DFT results

crystal  space group  case  measured  theory  remark  mean electron effective mass [electron masses]
monoclinic ordered SbP1.5As0.5Ga  No. 6  -  -  r²SCAN  -  0.47
CdI2-type hafnium(IV) selenide  -  +3% biaxial strain in the (0001) plane  -  rev-vdW-DF2  -  0.57
WSe2  -  sheet, -0.5% biaxial strain in its plane  -  GFN1-xTB (tight binding)  doubtful  0.49
Au2O3  Fdd2  -  -  GGA-PBEsol  -  0.93
cubic barium metatitanate  No. 221  +1.5% uniaxial strain along [110], other dimensions held  unstrained BaTiO3 (phase not stated): electron mass = 10 m_e (smallest effective mass, slightly oxygen-deficient)  r²SCAN  -  0.62
monoclinic ordered ZnTe0.25S0.25Se0.5  No. 6  -  -  GGA-PBEsol  -  0.11
In3AlO6  R3  -  -  GGA-PBE  -  0.22
Sc2TaNbO8  P2  +2.4% uniaxial strain along [100]  -  DFT-LDA  doubtful  2.29
ScGaMgO4  R3m  -  -  r2SCAN+rVV10  -  0.42
cubic LiTlCl3  No. 225  -  -  GGA-PBEsol  -  0.23
Mg3Zn2O5  R-3m  at 8 GPa  -  LAK  -  0.38
rhombohedral ordered In0.75Al0.25P0.25As0.75  No. 160  -0.75% biaxial strain in the (0001) plane  -  DFT-LDA  -  0.03
monoclinic GeSi2N4  No. 11  at 10 GPa  -  GGA-PBEsol  doubtful  0.49
10H-carborundum  No. 156  at 15 GPa  SiC (phase not stated) at ambient pressure: electron mass = 0.6 m_e  GFN1-xTB (tight binding)  -  0.59
In2GaAlN4  P3m1  +1% biaxial strain in the (0001) plane, other dimensions held  -  DFT-LDA  -  0.09
rhombohedral ordered Sc0.6In0.4N  No. 166  -0.8% biaxial strain in the (0001) plane  -  GGA-PBEsol  doubtful: the differences between the cells may be largely numerical noise or rounding  0.35
trigonal ordered CuIn0.5Al0.5O2  No. 164  -  -  vdW-DF-C09  -  0.48
orthorhombic ordered Mg0.4Cd0.2Zn0.4O  No. 44  -  -  vdW-DF-C09  -  0.22
monoclinic Ga3PAs2  No. 8  -  -  GLLB-SC  -  0.06
Rb2Ca2Cl5Br  Cmmm  on the lattice of Cs2Ca2Cl5Br  -  RPBE  -  0.43
GeSi3  P3m1  +3% biaxial strain in the (0001) plane, other dimensions held  -  DFT-LDA  doubtful: the gap is so narrow that the bands may be inverted  0.11
monoclinic InGa2Al3P6  No. 8  -  -  GGA-PBEsol  doubtful  0.36
trigonal Mg2ZnO3  No. 164  +3% biaxial strain in the (0001) plane, other dimensions held  -  DFT-LDA  -  0.30
monoclinic CdScS2Cl  No. 10  -  -  r²SCAN  -  0.34